DFT results

r²SCAN+rVV10 run on (0001) surface of fluorinated α-Al₂O₃, 15.3 F atoms/nm², top Al atom (originally bonded to 3 O and 3 F) carrying 2 CH3COO (the surface has 2 F fewer), surface area of 1.37 nm² per cell finished: Bader charge of the Al atom = 2.62 e, total Bader charge of the ligands = -1.68 e, Δz(Al), outward positive = 1.72 Å, shortest bond length between the Al atom and the surface = 1.69 Å, number of unbroken bonds between the Al atom and the surface = 2
r²SCAN+rVV10 with HSE06 band edges run on As₂Se₃ (diarsenic triselenide) (space group C2/m, no. 12), Au on the As site, 4i site, CN = 3 (Se), d_avg = 2.47 Å, each μ equal to that of the pure element (remark: a lower state may be missing; not checked against measurements) finished: formation energy for E_F in the middle of the band gap = 0.80 eV, thermodynamically stable charge state at E_F = E_VBM + E_g/2 = -2 e
r²SCAN ΔSCF on r²SCAN+rVV10 geometries run on bare (0001)-oriented ruthenium surface, C atom (bonded to H and 2 C, and to Ru of the surface; C-C 1.44 to 1.46 Å, C-surface Ru 2.24 Å) of intact adsorbed Ru(acac)3, at a coverage of 0.63/nm² (remark: its lab check passed, but had no case like this; partly dissociated, with a bond stretched by over 18%) finished: C 1s BE (vs. E_F, one-point calibration to experiment) = 284.24 eV
r²SCAN+rVV10 run on a free-standing (011) film of 8 cation layers cut from polar orthorhombic (Pca21) ZrO2, polar axis c, with 3 H2O taken up on each face and 1 × (H⁺ taken off on the positive face and H⁺ added on the negative face) per 38 Å² cell (remark: not checked against measurements) finished: longitudinal surface stress along the 5.27 Å edge of the surface cell (negative if compressive) = -0.23 N/m, in-plane surface stress normal to the 5.27 Å lattice vector (positive = tensile) = 1.29 N/m, magnitude of the shear component of the surface stress along the 5.27 Å axis = 0.10 N/m
r2SCAN run on Ta₂N (tantalum heminitride) (space group P3̄1m, no. 162), vacancy-mediated migration of Ge, replacing tantalum, with a tantalum-site vacancy as its partner (remark: this method missed its lab check) finished: diffusion activation energy at constant vacancy concentration = 2.72 eV
r²SCAN ΔSCF on r²SCAN+rVV10 geometries run on hydroxylated anatase TiO2(001), with 4.7 terminal OH per nm², C atom (bonded to 3 H and O; one of 4 alike) of intact adsorbed Hf(OMe)4, coverage 0.78 per nm² (remark: not checked against measurements; the real surface's full reconstruction is left out) finished: C 1s core-electron binding energy shift (ΔCEBE) from C bonded to 3 H and O in an isolated Hf(OMe)4 molecule = -0.18 eV, initial-state part of the C 1s shift (relative to C bonded to 3 H and O in gaseous Hf(OMe)4) = 1.17 eV, final-state (screening) part of the C 1s shift (relative to C bonded to 3 H and O in gaseous Hf(OMe)4) = -1.35 eV
LDA run on Y-substituted Zn₀.₆₇Mg₀.₃₃O in the rocksalt structure (cation-site occupancy: 12.5% Y, 6.25% compensating vacancies), fully relaxed, single Zn₂₃Mg₁₆Y₆O₄₈ SQS (remark: the same calculation in r2SCAN+rVV10 missed its lab check) finished: ΔE relative to wurtzite = -45.8 meV per formula unit
r²SCAN with a full core hole run on amorphous In-Zn-O with In:Zn = 5:1, O atom (neighbours In at 2.09 Å (which has 6 O), In at 2.11 Å (6 O), In at 2.19 Å (5 O); 3.45 Å from the defect) at an O vacancy (charge 0; the missing O was bonded to 4 In; nearest metals In at 2.1 Å, In at 2.2 Å, In at 2.6 Å, In at 2.7 Å and Zn at 3.3 Å) (remark: such values missed their lab check; a learned potential made the glass; the structure isn't a minimum in HSE06) finished: O K-edge onset energy relative to that of the same atom in the defect-free cell = -0.30 eV, shift of the intensity-weighted mean energy of the O K-edge absorption vs. the same atom with the defect absent = 0.33 eV
ωB97M-V//ωB97X-D3(BJ) run on vapor-phase SiHCl insertion into a bond of TiF₄ producing Ti(SiHClF)F₃ (remark: this method missed its lab check on transition metals' reaction enthalpies) finished: ΔH_rxn at 298 K = -117.7 kJ mol⁻¹, Gibbs free energy of reaction at 100 °C and 1 bar = -66.1 kJ mol⁻¹, Gibbs free energy of reaction at 200 °C and 1 bar = -51.1 kJ mol⁻¹, Gibbs free energy of reaction at 300 °C and 1 bar = -36.1 kJ mol⁻¹, Gibbs free energy of reaction at 400 °C and 1 bar = -21.1 kJ mol⁻¹
ωB97M-V/SMD//B3LYP-D4 run on aqueous reaction of water with the TiO₂ model cluster Ti(OH)₃-OTi(OH)₃ that breaks the Ti–O bond, model with 4 extra explicit waters, bond hydrolysis in pure water (remark: this method missed its lab check; the change with temperature is unreliable; the metal has fewer neighbors than in many solids, so may react far more easily than its film; the metal may hold too few waters; ωB97M-V's barriers on metals are below measured ones; forms with a further bridge, which can be much lower, were left out) finished: activation free energy at 80 °C (largest rise from the reactants or any earlier minimum) = 49.7 kJ mol⁻¹, log10 k (Eyring, per bond, k in s⁻¹, 80 °C, pure water) = 5.5, activation free energy at 160 °C (largest rise from the reactants or any earlier minimum) = 68.9 kJ mol⁻¹, log10 k (Eyring, per bond, k in s⁻¹, 160 °C, pure water) = 4.6
r²SCAN+rVV10 run on layered hexagonal (held flat) GaN with Mg on 16.7% of the cation sites and Zr on 16.7% of the cation sites, clamped to the wurtzite phase's (0001) plane at 0% biaxial strain, one quasi-random Ga32Mg8Zr8N48 cell finished: mean Bader charge on Ga atoms = 1.68 e, mean Bader charge on Mg atoms = 1.70 e, mean Bader charge on Zr atoms = 2.30 e, mean Bader charge on N atoms = -1.78 e
harmonic transition-state theory on rev-vdW-DF2 run on surface reaction SiHCl₃* → SiHCl₂* + Cl* over PtSi(011), Si-terminated, axes b < a < c, with a preadsorbed Si density of 15.8 per nm², in-plane cell area 1.58 nm² (remark: this method missed its lab check on clean surfaces' barriers; the surface itself rearranges; the layer rearranges into a lower form than its reference; the layer rearranges into a higher form than its reference, and a lower one may exist; the search may have missed a lower arrangement of the layer; the saddle is mainly another motion than the bond's breaking) finished: log10 of the backward rate constant in site⁻¹ s⁻¹ at 300 °C and unit coverages = -2.0